Relaxed structures from a DFT study of interstitial O at the As core of the 30° Shockley partial in BAs (F-43m)

They can include metastable forms and reference structures, such as a clean host or a free molecule. Learned potentials proposed many of the starting structures, and made any amorphous part.

The defect in the dipole's cell (As288B288O, charge -2), relaxed in r2SCAN:
577
Lattice="18.0959 -16.6167 0.8433 17.1672 16.6167 -0.6945 0 0 13.5337" pbc="T T T"
As 10.544 7.946 -0.274
B 12.521 8.63 -0.167
B 24.261 8.653 -0.204
As 12.542 10.715 -0.15
As 14.515 5.165 -0.09
As 20.403 5.182 -0.083
B 16.477 5.859 -0.075
B 22.34 5.883 -0.131
As 16.461 7.932 -0.097
As 22.322 7.946 -0.141
B 18.418 8.625 -0.094
As 18.427 10.697 -0.076
B 14.519 11.394 -0.087
B 20.38 11.389 -0.094
As 18.524 2.413 0.002
B 14.541 3.094 0.015
B 20.454 3.113 -0.034
As 14.568 13.469 -0.022
As 20.411 13.462 -0.045
B 16.541 14.164 0
As 16.682 -0.357 0.117
B 18.607 0.34 0.085
As 12.561 2.379 0.054
As 14.829 -3.127 0.224
B 16.765 -2.429 0.19
B 22.657 -2.404 0.22
B 12.77 0.319 0.175
B 10.911 -2.426 0.324
As 10.827 -0.319 0.275
B 9.048 -5.256 0.435
As 9.017 -3.21 0.44
As 26.686 -3.015 0.415
As 7.093 -5.916 0.508
B 26.677 -5.125 0.456
B 5.191 -2.463 0.606
As 5.254 -0.365 0.711
B 28.706 -2.375 0.769
B 3.345 0.343 0.798
O 8.607 2.864 0.798
As 3.467 2.437 0.932
B 5.417 3.124 0.946
As 34.757 -0.357 0.956
B 32.845 0.349 1.008
As 5.547 5.21 1.076
As 28.85 -0.296 1.15
B 7.522 5.954 1.189
B 29.112 3.183 1.292
As 29.137 5.231 1.322
B 25.253 5.915 1.447
B 9.55 8.665 1.371
As 27.18 2.524 1.488
As 11.539 5.127 1.522
As 23.324 5.197 1.546
As 13.508 7.929 1.545
As 25.242 7.962 1.454
B 23.364 3.13 1.589
As 17.478 5.173 1.624
B 13.515 5.844 1.575
B 19.422 5.867 1.609
As 19.399 7.934 1.593
B 15.477 8.621 1.589
B 21.344 8.625 1.563
As 15.491 10.699 1.608
As 21.344 10.687 1.581
B 17.455 11.39 1.625
B 21.539 0.351 1.737
As 15.611 2.402 1.701
As 21.442 2.423 1.657
B 17.543 3.102 1.68
As 17.495 13.465 1.681
B 19.452 14.163 1.67
As 15.779 -14.177 1.842
B 17.733 -13.476 1.821
As 13.793 -0.378 1.848
As 19.61 -0.349 1.777
As 25.398 -0.292 1.754
B 15.712 0.33 1.804
B 11.671 3.047 1.837
As 17.786 -11.404 1.887
B 19.745 -10.71 1.891
As 19.77 -8.636 1.929
B 15.865 -7.949 1.943
As 15.853 -5.882 1.943
B 17.799 -5.187 1.925
As 17.759 -3.117 1.888
B 13.855 -2.45 1.919
B 19.702 -2.421 1.877
B 13.912 -10.702 1.953
As 13.92 -8.641 1.978
B 21.732 -7.942 1.961
As 21.732 -5.866 1.96
B 11.957 -5.228 2.002
B 23.693 -5.163 2.017
As 11.928 -3.165 1.976
As 23.665 -3.086 1.96
B 25.619 -2.356 2.017
As 25.656 -8.604 2.073
B 10.031 -7.992 2.076
As 10.025 -5.951 2.086
B 9.921 0.201 2.115
B 8.3 3.132 2.143
As 27.673 -5.853 2.196
B 6.118 -5.248 2.226
B 8.067 -2.575 2.182
B 27.165 0.572 2.173
As 6.125 -3.194 2.269
B 29.66 -5.196 2.371
As 29.703 -3.116 2.446
B 6.236 0.32 2.409
B 31.706 -2.444 2.521
As 8.067 -0.564 2.49
As 2.366 -0.358 2.475
B 0.448 0.345 2.529
As 9.945 2.161 2.628
As 6.406 2.393 2.593
As 31.895 -0.358 2.687
B 30.021 0.346 2.771
As 30.075 2.45 2.923
As 8.518 5.163 2.862
B 28.168 5.92 3.038
B 26.207 3.289 3.141
As 26.207 5.293 3.136
B 10.521 5.833 3.131
As 10.542 7.936 3.107
As 22.323 7.937 3.241
B 12.52 8.626 3.216
B 24.267 8.623 3.178
As 12.539 10.714 3.236
As 24.328 2.461 3.284
B 20.463 3.109 3.349
As 14.548 5.166 3.291
As 20.408 5.178 3.3
B 16.496 5.867 3.307
B 22.346 5.876 3.252
As 16.47 7.937 3.285
B 18.424 8.628 3.288
As 18.429 10.699 3.306
B 14.516 11.394 3.301
B 20.381 11.389 3.288
As 20.41 13.461 3.337
B 24.363 0.37 3.395
As 18.534 2.411 3.387
B 14.7 3.096 3.405
As 14.561 13.47 3.368
B 16.534 14.163 3.391
As 18.68 -14.179 3.502
B 20.65 -13.478 3.505
As 16.704 -0.359 3.503
As 22.48 -0.333 3.466
B 18.631 0.34 3.469
As 12.815 2.375 3.461
B 14.84 -13.468 3.564
As 14.875 -11.4 3.623
As 20.714 -11.405 3.579
B 16.823 -10.709 3.595
B 22.689 -10.718 3.623
As 16.838 -8.639 3.628
B 18.791 -7.946 3.623
As 18.783 -5.875 3.623
B 14.876 -5.199 3.641
B 20.736 -5.182 3.637
As 14.841 -3.133 3.611
As 20.696 -3.111 3.592
B 16.775 -2.431 3.575
B 22.642 -2.403 3.609
B 12.86 0.281 3.559
As 22.719 -8.635 3.666
B 12.948 -7.958 3.686
As 12.937 -5.901 3.689
As 24.703 -5.845 3.744
B 10.988 -2.575 3.714
As 10.991 -0.547 3.688
As 11.005 -8.654 3.752
B 24.691 -7.936 3.756
B 9.06 -5.315 3.804
B 26.683 -5.137 3.84
As 9.057 -3.293 3.812
As 26.699 -3.031 3.793
As 7.097 -5.942 3.889
B 5.189 -2.465 3.989
B 27.227 0.566 3.997
B 28.732 -2.394 4.131
As 5.243 -0.363 4.093
B 3.343 0.346 4.176
As 3.542 2.429 4.335
As 34.738 -0.359 4.367
As 28.982 -0.321 4.412
B 32.817 0.347 4.421
B 5.561 3.105 4.364
As 5.582 5.18 4.471
B 29.128 3.192 4.642
B 7.572 5.817 4.588
As 27.21 2.515 4.718
As 29.142 5.236 4.697
B 9.558 8.652 4.757
As 11.583 5.137 4.892
As 23.321 5.199 4.941
B 25.251 5.917 4.862
As 13.521 7.934 4.925
As 25.241 7.963 4.863
B 21.347 8.627 4.945
As 25.526 -0.278 5.014
B 23.359 3.133 4.982
As 17.486 5.175 5.011
B 13.542 5.855 4.954
B 19.427 5.87 4.993
As 19.402 7.937 4.976
B 15.486 8.625 4.97
As 15.497 10.699 4.99
As 21.348 10.69 4.961
B 17.46 11.391 5.007
B 21.521 0.352 5.148
As 9.998 2.173 5.065
As 15.654 2.402 5.117
As 21.439 2.424 5.052
B 11.823 3.063 5.119
B 17.571 3.104 5.084
As 17.501 13.464 5.063
B 19.458 14.162 5.052
As 15.773 -14.177 5.235
B 17.73 -13.477 5.214
As 8.105 -0.571 5.218
As 19.602 -0.349 5.184
B 15.736 0.326 5.198
As 17.786 -11.404 5.275
B 13.913 -10.698 5.334
B 19.748 -10.711 5.279
As 19.771 -8.635 5.315
B 15.865 -7.947 5.329
B 21.737 -7.944 5.347
As 15.853 -5.882 5.332
As 21.736 -5.864 5.344
B 17.798 -5.186 5.311
As 17.758 -3.117 5.278
As 23.678 -3.076 5.339
B 13.871 -2.462 5.314
B 19.699 -2.42 5.266
As 13.824 -0.391 5.255
B 10.006 0.159 5.348
As 13.92 -8.639 5.366
B 11.969 -5.251 5.408
B 23.701 -5.159 5.4
As 11.954 -3.203 5.398
B 25.644 -2.344 5.381
As 25.689 -8.68 5.467
B 10.031 -7.996 5.47
As 10.029 -5.957 5.481
B 8.091 -2.584 5.501
As 27.669 -5.86 5.582
B 6.124 -5.245 5.603
As 6.139 -3.19 5.641
B 29.653 -5.194 5.76
As 29.689 -3.108 5.84
B 6.32 0.302 5.777
B 31.685 -2.439 5.913
As 2.383 -0.36 5.855
B 0.473 0.345 5.906
As 31.797 -0.347 6.102
As 6.579 2.367 6.051
B 29.85 0.38 6.193
As 30.023 2.462 6.313
As 8.592 5.11 6.342
B 8.618 2.998 6.371
B 28.174 5.905 6.424
B 26.268 3.119 6.514
As 26.241 5.202 6.514
B 10.563 5.837 6.522
As 10.554 7.938 6.484
B 22.342 5.883 6.638
As 22.323 7.946 6.626
B 12.529 8.627 6.596
B 24.262 8.651 6.562
As 12.544 10.712 6.615
B 24.514 0.383 6.743
As 24.35 2.443 6.661
B 20.464 3.114 6.743
As 14.546 5.17 6.679
As 20.407 5.183 6.688
B 16.496 5.867 6.693
As 16.471 7.939 6.67
B 18.426 8.629 6.672
As 18.432 10.701 6.69
B 14.521 11.393 6.68
B 20.386 11.392 6.67
As 14.568 13.468 6.744
As 20.421 13.465 6.717
As 22.562 -0.332 6.827
As 12.747 2.384 6.825
As 18.54 2.413 6.787
B 14.661 3.098 6.794
B 16.54 14.163 6.767
As 18.7 -14.181 6.878
B 20.677 -13.48 6.884
As 16.696 -0.36 6.904
B 12.828 0.3 6.928
B 18.617 0.34 6.864
B 14.812 -13.474 6.95
As 14.864 -11.402 7.008
As 20.727 -11.407 6.96
B 16.816 -10.71 6.978
B 22.706 -10.729 7.006
As 16.835 -8.638 7.012
As 22.726 -8.643 7.046
B 18.789 -7.944 7.005
As 18.783 -5.872 7.006
B 14.873 -5.201 7.033
B 20.738 -5.177 7.018
As 14.84 -3.134 7.009
As 20.702 -3.104 6.974
B 16.773 -2.431 6.967
B 22.655 -2.4 6.987
As 10.929 -0.457 7.041
As 11.001 -8.66 7.143
B 12.946 -7.966 7.08
B 24.703 -7.96 7.131
As 12.936 -5.91 7.09
As 24.706 -5.856 7.119
B 10.967 -2.513 7.087
B 9.055 -5.271 7.179
B 26.678 -5.133 7.223
As 9.044 -3.232 7.186
As 26.685 -3.019 7.181
As 7.097 -5.919 7.273
B 5.204 -2.462 7.37
B 28.704 -2.378 7.536
As 5.292 -0.365 7.48
B 3.369 0.339 7.546
As 34.754 -0.359 7.725
As 3.553 2.424 7.712
B 32.843 0.348 7.775
B 5.578 3.095 7.757
As 28.848 -0.298 7.918
As 5.594 5.179 7.855
B 7.584 5.837 7.996
B 29.109 3.184 8.061
As 29.135 5.232 8.094
B 9.563 8.655 8.135
B 25.253 5.92 8.216
As 25.241 7.97 8.225
As 9.666 2.334 8.257
As 27.178 2.524 8.255
As 11.567 5.158 8.27
As 23.325 5.2 8.316
B 13.533 5.86 8.34
As 13.517 7.939 8.31
B 21.347 8.631 8.33
As 21.349 10.694 8.346
As 21.446 2.425 8.432
B 11.628 3.08 8.399
B 23.367 3.133 8.361
As 17.48 5.175 8.399
B 19.424 5.87 8.38
As 19.402 7.938 8.362
B 15.483 8.628 8.355
As 15.496 10.703 8.374
B 17.459 11.394 8.391
As 17.502 13.467 8.445
B 19.461 14.164 8.433
As 8.047 -0.539 8.504
As 25.398 -0.292 8.521
B 21.541 0.354 8.509
As 15.619 2.407 8.501
B 17.55 3.105 8.471
As 15.777 -14.177 8.603
B 17.728 -13.476 8.58
B 19.702 -2.419 8.648
As 13.777 -0.37 8.642
As 19.612 -0.348 8.553
B 9.873 0.284 8.649
B 15.704 0.333 8.585
As 17.786 -11.404 8.651
B 13.91 -10.702 8.725
B 19.746 -10.709 8.653
As 19.77 -8.635 8.692
B 15.863 -7.947 8.714
B 21.733 -7.942 8.721
As 15.852 -5.881 8.719
As 21.732 -5.865 8.721
B 17.798 -5.185 8.696
As 17.759 -3.116 8.664
As 23.665 -3.085 8.721
B 13.848 -2.443 8.699
As 13.918 -8.641 8.755
B 11.952 -5.217 8.791
B 23.694 -5.162 8.774
As 11.92 -3.156 8.78
B 25.619 -2.356 8.782
As 25.691 -8.668 8.851
B 10.024 -7.97 8.852
As 10.014 -5.918 8.867
B 8.073 -2.525 8.884
B 27.166 0.572 8.94
As 27.675 -5.859 8.96
B 6.124 -5.236 8.989
As 6.143 -3.181 9.025
B 29.662 -5.199 9.137
As 29.703 -3.118 9.211
As 2.389 -0.359 9.233
B 6.332 0.31 9.201
B 31.706 -2.445 9.287
B 0.462 0.343 9.287
As 31.896 -0.359 9.454
B 30.022 0.345 9.538
As 6.527 2.381 9.47
As 30.074 2.448 9.688
B 8.553 3.034 9.817
As 8.56 5.148 9.752
B 28.166 5.93 9.807
B 26.21 3.292 9.909
As 26.207 5.297 9.904
B 10.543 5.85 9.908
As 10.548 7.948 9.871
B 24.269 8.64 9.947
B 22.346 5.882 10.021
As 22.325 7.945 10.01
B 12.524 8.633 9.983
As 12.541 10.719 10.002
As 24.332 2.462 10.053
B 20.46 3.112 10.126
As 14.524 5.17 10.061
As 20.408 5.181 10.071
B 16.481 5.863 10.076
As 16.465 7.936 10.053
B 18.421 8.628 10.056
As 18.431 10.7 10.073
B 14.519 11.396 10.068
B 20.384 11.392 10.054
As 14.564 13.472 10.134
As 20.419 13.465 10.101
As 18.679 -14.18 10.246
B 20.643 -13.479 10.242
As 22.484 -0.332 10.233
B 18.622 0.342 10.242
B 24.366 0.371 10.162
As 12.613 2.394 10.163
As 18.528 2.414 10.168
B 14.573 3.097 10.151
B 16.539 14.165 10.155
B 14.837 -13.469 10.327
As 20.715 -11.404 10.332
B 16.766 -2.425 10.348
As 16.689 -0.354 10.281
B 12.748 0.324 10.312
As 14.874 -11.402 10.388
B 16.822 -10.709 10.358
B 22.689 -10.711 10.373
As 16.839 -8.639 10.393
As 22.719 -8.628 10.418
B 18.791 -7.945 10.386
As 18.784 -5.875 10.389
B 14.869 -5.19 10.415
B 20.736 -5.18 10.399
As 14.828 -3.122 10.389
As 20.698 -3.11 10.358
B 22.643 -2.401 10.373
As 10.808 -0.361 10.393
As 11 -8.639 10.523
B 12.943 -7.948 10.462
B 24.69 -7.921 10.496
As 12.928 -5.886 10.47
As 24.702 -5.836 10.49
B 10.917 -2.44 10.46
B 9.038 -5.224 10.578
B 26.684 -5.135 10.601
As 9.003 -3.161 10.585
As 26.701 -3.03 10.557
As 7.096 -5.918 10.659
B 5.2 -2.461 10.754
B 27.229 0.567 10.763
B 28.734 -2.394 10.897
As 5.306 -0.375 10.861
B 3.382 0.339 10.924
As 34.747 -0.358 11.129
As 3.487 2.434 11.067
B 5.441 3.131 11.09
As 28.983 -0.321 11.178
B 32.823 0.346 11.185
As 5.554 5.213 11.221
B 7.527 5.949 11.334
B 29.132 3.192 11.408
As 27.214 2.515 11.484
As 29.143 5.236 11.461
B 9.553 8.668 11.519
B 25.252 5.924 11.629
As 25.24 7.973 11.629
As 9.555 2.389 11.654
B 23.362 3.135 11.749
As 11.544 5.16 11.655
As 23.323 5.202 11.707
B 13.516 5.856 11.725
As 13.511 7.935 11.695
As 19.397 7.935 11.744
B 15.479 8.624 11.738
B 21.343 8.628 11.713
As 21.345 10.692 11.73
As 25.528 -0.278 11.78
As 21.442 2.425 11.819
B 11.544 3.084 11.796
B 17.515 3.103 11.845
As 17.47 5.173 11.778
B 19.418 5.867 11.76
As 15.495 10.699 11.757
B 17.459 11.391 11.774
As 17.503 13.465 11.829
B 19.462 14.163 11.816
As 19.602 -0.349 11.949
B 21.522 0.352 11.914
As 15.561 2.407 11.87
As 15.772 -14.178 11.993
B 17.725 -13.477 11.965
As 17.784 -11.405 12.034
B 19.743 -10.708 12.034
As 17.758 -3.117 12.043
B 19.7 -2.421 12.032
As 13.747 -0.356 12.008
B 15.681 0.336 11.958
B 13.915 -10.699 12.099
As 13.921 -8.64 12.13
As 19.77 -8.633 12.075
B 15.866 -7.947 12.094
B 21.733 -7.937 12.104
As 15.853 -5.881 12.096
As 21.735 -5.859 12.104
B 17.798 -5.187 12.077
As 11.896 -3.114 12.149
As 23.678 -3.072 12.099
B 13.833 -2.429 12.076
B 25.646 -2.343 12.145
B 9.765 0.341 12.066
As 25.661 -8.603 12.21
B 10.024 -7.966 12.235
As 10.01 -5.912 12.245
B 11.941 -5.192 12.169
B 23.699 -5.151 12.155
As 27.671 -5.85 12.348
B 8.047 -2.502 12.323
B 6.119 -5.237 12.374
As 6.13 -3.182 12.415
B 29.655 -5.189 12.527
As 29.692 -3.104 12.607
As 2.397 -0.358 12.612
B 6.237 0.338 12.567
B 31.688 -2.437 12.679
B 0.481 0.345 12.668
As 6.352 2.428 12.747
As 8.053 -0.51 12.758
As 31.801 -0.345 12.867
B 29.853 0.38 12.958
B 8.277 3.231 13.037
As 8.481 5.287 13.035
As 30.027 2.462 13.078
B 28.176 5.906 13.183
B 26.27 3.119 13.279
As 26.243 5.202 13.278
B 10.513 5.847 13.28
As 24.353 2.443 13.426
B 24.515 0.383 13.509
As 18.677 -14.178 13.634
B 20.629 -13.475 13.629
As 22.564 -0.334 13.593
B 14.819 -13.475 13.716
As 20.708 -11.401 13.718
B 16.819 -10.712 13.743
As 20.704 -3.106 13.739
As 14.867 -11.404 13.772
B 22.677 -10.704 13.759
As 16.838 -8.64 13.776
As 22.713 -8.623 13.806
B 12.944 -7.959 13.834
B 18.792 -7.946 13.77
As 12.93 -5.897 13.835
As 18.786 -5.874 13.771
B 14.87 -5.196 13.79
B 20.741 -5.179 13.784
As 11.002 -8.659 13.898
B 24.681 -7.909 13.886
As 24.696 -5.828 13.881
